Calculated properties

Calculations on Sc₅ZrIn₄ (space group P4/mmm) with MACE-MPA-0 (machine-learned potential) (remark: doubtful: it relaxed to a cell whose proportions differ from the given one's by over 8%) yield a compression modulus of 65 GPa.

With PBEsol, we obtain for SrAu2Ag2 (space group I4/mmm) a compression modulus of 78 GPa.

Calculations on Cu4In2SnSb (space group Pm) with r²SCAN yield a compression modulus of 78 GPa.

With SevenNet-0 (machine-learned potential), we obtain for MoAl₄ (space group I4/m) (remark: doubtful: it relaxed to a cell whose proportions differ from the given one's by over 8%) a compression modulus of 114 GPa.

Calculations on KNa₂H₃Cl₆ (space group C2/m) with PET-OMAD-S (machine-learned potential) yield a compression modulus of 14 GPa.

Calculations on Zr₂TiN₂ (space group C2/m) with PBEsol yield a compression modulus of 205 GPa.

With PBEsol, we obtain for TaIrAl (space group P6̄2m) a compression modulus of 235 GPa.

With PET-OMat-S (machine-learned potential), we obtain for SnGe₅Se₃Te₃ (space group Cm) a compression modulus of 32 GPa.